First-principles data

crystal  functional  remark  doping limit in cm⁻³ (log10)
350 °C-annealed GaSb with an AlSb content of 40% and zinc doping of 10^18 cm⁻³ (growth conditions: 520 °C, anion share 0.5, 10^−3 bar hydrogen)  HSE (33% exact exchange) defect energies in mass action  in holes, at the solubility limit  20.10